First-principles data

Q: What does HISS give for the (100) surface of Na2SrCoO4 (space group I-4) (14.2 Å film)?
A: The ionization potential is 7.12 eV.

Q: What does hybrid DFT (HSE06) give for the (100) surface of HfZrAg (space group P4/nmm) (7.7 Å film)?
A: The work function is 3.36 eV.

Q: What does DFT (LDA) give for the (100) surface of Cd4HgSe5 (space group I-4m2) (4.3 Å film)?
A: The ionization potential is 5.80 eV.

Task: estimate the DFT (r2SCAN) result for Zr substituting for W in wolframite-type WMgO₄ (site fraction 1/4).
Answer: lattice constant a 4.686 Å, lattice constant b 5.731 Å, lattice constant c 5.045 Å, mean distance from the doped site to its 6 nearest neighbours 2.088 Å and change in volume per atom 3.298 %

Q: What does OFR2 give for a neutral Ge vacancy in Ta₂Ti₂GeSi (space group P4mm) (periodic cell with 24 atoms)?
A: The density of states within about 0.4 eV of the Fermi level is 0.762 states/eV per atom.

Task: estimate the DFT (PBEsol) result for Ga₃Fe₇ (space group C2/m).
Answer: lowest optical phonon at the zone centre (negative if imaginary) 95.20 cm⁻¹

Q: What does DFT (PBEsol) give for the (001) facet of alpha-ReCsO₄ (space group I4₁/amd) (slab thickness = 14.7 Å)?
A: The calculated smallest direct gap is 4.067 eV.

Task: estimate the r2SCAN+rVV10+SOC result for a neutral Sr vacancy in CoY₂LaSr (space group P4/mmm) (periodic cell with 30 atoms).
Answer: density of states within about 0.4 eV of the Fermi level 1.088 states/eV per atom

Q: What does r2SCAN+rVV10 give for Sb₆STe₈ (space group Cm) (remark: doubtful: it includes the strain energy of another functional's geometry)?
A: The formation energy is -0.14 eV/atom.

Q: What does hybrid DFT (HSE06) give for the (110) facet of HgMgTe₂ (space group I4̄2d) (slab thickness = 9.1 Å)?
A: The mean distance to the nearest neighbour is 2.759 Å, the distance between the film's outermost nuclei is 7.428 Å and the shortest distance between two atoms is 2.736 Å.

Q: What does DFT (PBEsol) give for Fe₂La₂P₂N (space group C2/m)?
A: The volume is 16.0 Å³/atom.

Q: What does hybrid DFT (HSE06) give for BiSn₂Ga (space group I4̄2d)?
A: The formation energy is 0.04 eV/atom.